According to r²SCAN+D3(BJ), a free-standing 2D crystal of ZrNiBi (Cmcm, orthorhombic) (2-layer slab) has a mean distance to the nearest neighbour of 2.609 Å, a height between the outermost atoms of 16.67 Å and a mean spacing of the layers of 9.872 Å.

According to HSE06, the (100) surface of Mg2CuInS4 (I-42m) (5.6 Å film) has a mean distance to the nearest neighbour of 2.380 Å, a distance between the film's outermost nuclei of 5.306 Å and a shortest distance between two atoms of 2.138 Å.

According to PBEsol, a (001) film of ZrTiSi (about 7 Å thick (on the ordered crystal's own axes), with Hf for the outermost Zr) has a mean distance to the nearest neighbour of 2.668 Å, a height between the outermost atoms of 4.838 Å and a distance from a replaced site to the nearest atom of the rest of the film of 2.688 Å.

At the r²SCAN level, the (1 1 0) face of MoMnAs (F-43m, cubic) (d_slab = 7.9 Å) shows a mean distance to the nearest neighbour of 2.350 Å, a distance between the film's outermost nuclei of 5.998 Å and a shortest distance between two atoms of 2.306 Å.

According to HSE06, the (100) surface of KCdAs (P4/nmm) (11.3 Å film) has a mean distance to the nearest neighbour of 2.960 Å, a distance between the film's outermost nuclei of 9.302 Å and a shortest distance between two atoms of 2.617 Å.

At the r²SCAN level, the (0 1 0) face of Mg5Rh6Bi (Cmmm, orthorhombic) (d_slab = 6.6 Å) shows a mean distance to the nearest neighbour of 2.662 Å, a distance between the film's outermost nuclei of 4.767 Å and a shortest distance between two atoms of 2.602 Å.

At the r²SCAN level, the (0 1 0) face of Sr3NiAg (C2/m, monoclinic) (d_slab = 8.2 Å) shows a mean distance to the nearest neighbour of 2.831 Å, a distance between the film's outermost nuclei of 6.897 Å and a shortest distance between two atoms of 2.272 Å.

According to HSE06, the (1 0 0) face of copper indium sulfide (Pnma, orthorhombic) (d_slab = 12.8 Å) has a mean distance to the nearest neighbour of 2.283 Å, a distance between the film's outermost nuclei of 12.22 Å and a shortest distance between two atoms of 2.155 Å.

At the PBEsol level, a (110) film of Ru3PtGeSi3 (about 11 Å thick, with Pb for the outermost Si) shows a mean distance to the nearest neighbour of 2.469 Å, a height between the outermost atoms of 10.97 Å and a distance from a replaced site to the nearest atom of the rest of the film of 2.706 Å.

At the r²SCAN level, the (0 0 1) face of BaIr2 (P4332, cubic) (d_slab = 6.7 Å) shows a mean distance to the nearest neighbour of 2.617 Å, a distance between the film's outermost nuclei of 5.569 Å and a shortest distance between two atoms of 2.344 Å.

According to r²SCAN, the (110) surface of PdAl4Si (I41/amd) (8.4 Å film) has a mean distance to the nearest neighbour of 2.515 Å, a distance between the film's outermost nuclei of 6.475 Å and a shortest distance between two atoms of 2.462 Å.

At the r²SCAN level, the (110) surface of Ti4WCo3 (P4/mmm) (8.5 Å film) shows a mean distance to the nearest neighbour of 2.476 Å, a distance between the film's outermost nuclei of 6.601 Å and a shortest distance between two atoms of 2.350 Å.

According to r²SCAN, the (1 1 0) face of V2RhPt3 (Pmm2, orthorhombic) (d_slab = 8.7 Å) has a mean distance to the nearest neighbour of 2.540 Å, a distance between the film's outermost nuclei of 6.569 Å and a shortest distance between two atoms of 2.454 Å.

According to r²SCAN, the (10-10) surface of Ta4Nb5 (P-3m1) (16.1 Å film) has a mean distance to the nearest neighbour of 2.748 Å, a distance between the film's outermost nuclei of 14.59 Å and a shortest distance between two atoms of 2.554 Å.

According to PBEsol, the (0 1 0) face of LaBiO3 (P21/c, monoclinic) (d_slab = 12.7 Å) has a mean distance to the nearest neighbour of 2.201 Å, a distance between the film's outermost nuclei of 11.18 Å and a shortest distance between two atoms of 2.102 Å.

According to r²SCAN, the (10-10) surface of ScPtNiGa (P63mc) (7.2 Å film) has a mean distance to the nearest neighbour of 2.492 Å, a distance between the film's outermost nuclei of 5.800 Å and a shortest distance between two atoms of 2.371 Å.